{"formula": "shorted FeCAP made of (001)-oriented Pca21 HfO2 and W(110) electrodes", "case": "8 cation planes thick, bcc W strained to fit the film, abrupt single-domain model, polarization counted from cubic fluorite, with 1 O removed for each outermost cation at its top interface, polarized away from the top interface, planes counted from the interface that the polarization points away from", "xc": "r²SCAN+rVV10", "remark": "not checked against measurements", "mean cation Bader charge in cation plane 1 [e]": 2.14, "mean cation Bader charge in cation plane 2 [e]": 2.65, "mean cation Bader charge in cation plane 3 [e]": 2.65, "mean cation Bader charge in cation plane 4 [e]": 2.65, "mean cation Bader charge in cation plane 5 [e]": 2.65, "mean cation Bader charge in cation plane 6 [e]": 2.66}
{"formula": "a shorted capacitor of polar (Pca21) Hf0.5Zr0.5O2 (001) between O-ended RuO2(100) electrodes", "case": "8 cation planes thick, ordered alloy, rutile RuO2 strained to fit the film, abrupt single-domain model, polarization counted from cubic fluorite, with 1/2 O removed and 1/2 N added for each outermost cation at its top interface, polarized away from the top interface, planes counted from the interface that the polarization points away from", "xc": "r²SCAN+rVV10", "remark": "not checked against measurements; an electrode reconstructed", "mean cation Bader charge in cation plane 1 [e]": 2.63, "mean cation Bader charge in cation plane 2 [e]": 2.67, "mean cation Bader charge in cation plane 3 [e]": 2.67, "mean cation Bader charge in cation plane 4 [e]": 2.67, "mean cation Bader charge in cation plane 5 [e]": 2.67, "mean cation Bader charge in cation plane 6 [e]": 2.67}
{"formula": "a shorted capacitor of tetragonal (P4mm) PbTiO3 (001) between Ru(0001) electrodes", "case": "11 cation planes thick, ending in TiO2, hcp Ru strained to fit the film, abrupt single-domain model, planes counted from the interface that the polarization points away from", "xc": "r²SCAN+rVV10", "remark": "not checked against measurements", "mean cation Bader charge in cation plane 1 [e]": 2.17, "mean cation Bader charge in cation plane 2 [e]": 1.41, "mean cation Bader charge in cation plane 3 [e]": 2.28, "mean cation Bader charge in cation plane 4 [e]": 1.43, "mean cation Bader charge in cation plane 5 [e]": 2.28, "mean cation Bader charge in cation plane 6 [e]": 1.43}
{"formula": "Mo(110)/wz-Al0.67Sc0.33N(0001)/Mo(110) heterostructure under short-circuit conditions", "case": "8 cation planes thick, ordered alloy with zigzag chains of the rarer cation, at -2% biaxial strain, bcc Mo strained to fit the film, abrupt single-domain model, planes counted from the interface that the polarization points away from", "xc": "r²SCAN+rVV10", "remark": "not checked against measurements; the electrode is strained by up to 6.3%", "mean cation Bader charge in cation plane 1 [e]": 2.18, "mean cation Bader charge in cation plane 2 [e]": 2.22, "mean cation Bader charge in cation plane 3 [e]": 2.22, "mean cation Bader charge in cation plane 4 [e]": 2.22, "mean cation Bader charge in cation plane 5 [e]": 2.22, "mean cation Bader charge in cation plane 6 [e]": 2.22}